First-principles data

gaseous PF2Br (name: bromodifluorophosphine) was studied in G0W0@ωB97X-D3(BJ)//ωB97X-D3(BJ), where its E_B of occupied level 1 (numbered from the HOMO, degenerate levels grouped) equals 11.0 eV, its E_B of occupied level 2 (numbered from the HOMO, degenerate levels grouped) equals 11.6 eV, its E_B of occupied level 3 (numbered from the HOMO, degenerate levels grouped) equals 11.8 eV, its E_B of occupied level 4 (numbered from the HOMO, degenerate levels grouped) equals 15.1 eV, its E_B of occupied level 5 (numbered from the HOMO, degenerate levels grouped) equals 16.1 eV and its E_B of occupied level 6 (numbered from the HOMO, degenerate levels grouped) equals 16.7 eV. gaseous Si(NH3) (name: amminesilicon) was studied in G0W0@ωB97X-D3(BJ)//ωB97X-D3(BJ) (remark: not checked against measurements), where its E_B of occupied level 1 (numbered from the HOMO, degenerate levels grouped) equals 6.6 eV, its E_B of occupied level 2 (numbered from the HOMO, degenerate levels grouped) equals 9.8 eV, its E_B of occupied level 3 (numbered from the HOMO, degenerate levels grouped) equals 11.4 eV, its E_B of occupied level 4 (numbered from the HOMO, degenerate levels grouped) equals 15.3 eV, its E_B of occupied level 5 (numbered from the HOMO, degenerate levels grouped) equals 15.9 eV and its E_B of occupied level 6 (numbered from the HOMO, degenerate levels grouped) equals 18.7 eV. Within G0W0@ωB97X-D3(BJ)//ωB97X-D3(BJ), gaseous V(SiH3)Cl3 (name: trichloro(silyl)vanadium) (remark: not checked against measurements) is found to have an E_B of occupied level 1 (numbered from the HOMO, degenerate levels grouped) of 9.4 eV, an E_B of occupied level 2 (numbered from the HOMO, degenerate levels grouped) of 9.9 eV, an E_B of occupied level 3 (numbered from the HOMO, degenerate levels grouped) of 10.1 eV, an E_B of occupied level 4 (numbered from the HOMO, degenerate levels grouped) of 11.7 eV, an E_B of occupied level 5 (numbered from the HOMO, degenerate levels grouped) of 12.2 eV and an E_B of occupied level 6 (numbered from the HOMO, degenerate levels grouped) of 12.4 eV. gaseous SiCl2(SMe) (name: dichloro(methanethiolato)silicon) was studied in G0W0@ωB97X-D3(BJ)//ωB97X-D3(BJ) (remark: not checked against measurements), where its E_B of occupied level 1 (numbered from the HOMO, degenerate levels grouped) equals 8.6 eV, its E_B of occupied level 2 (numbered from the HOMO, degenerate levels grouped) equals 9.9 eV, its E_B of occupied level 3 (numbered from the HOMO, degenerate levels grouped) equals 10.2 eV, its E_B of occupied level 4 (numbered from the HOMO, degenerate levels grouped) equals 11.6 eV, its E_B of occupied level 5 (numbered from the HOMO, degenerate levels grouped) equals 12.0 eV and its E_B of occupied level 6 (numbered from the HOMO, degenerate levels grouped) equals 12.3 eV. gaseous GaH3(CO) (name: carbonyltrihydridogallium) was studied in G0W0@ωB97X-D3(BJ)//ωB97X-D3(BJ), where its E_B of occupied level 1 (numbered from the HOMO, degenerate levels grouped) equals 10.9 eV. gaseous SrCp2 (name: bis(cyclopentadienyl)strontium) was studied in G0W0@ωB97X-D3(BJ)//ωB97X-D3(BJ), where its E_B of occupied level 1 (numbered from the HOMO, degenerate levels grouped) equals 8.1 eV. gaseous GaH3(py) (name: trihydrido(pyridine)gallium) was studied in G0W0@ωB97X-D3(BJ)//ωB97X-D3(BJ), where its E_B of occupied level 1 (numbered from the HOMO, degenerate levels grouped) equals 9.7 eV. gaseous In(OiPr)2 (name: diisopropoxoindium) was studied in G0W0@ωB97X-D3(BJ)//ωB97X-D3(BJ) (remark: not checked against measurements), where its E_B of occupied level 1 (numbered from the HOMO, degenerate levels grouped) equals 8.0 eV, its E_B of occupied level 2 (numbered from the HOMO, degenerate levels grouped) equals 9.5 eV, its E_B of occupied level 3 (numbered from the HOMO, degenerate levels grouped) equals 9.5 eV, its E_B of occupied level 4 (numbered from the HOMO, degenerate levels grouped) equals 9.9 eV, its E_B of occupied level 5 (numbered from the HOMO, degenerate levels grouped) equals 10.2 eV and its E_B of occupied level 6 (numbered from the HOMO, degenerate levels grouped) equals 10.4 eV.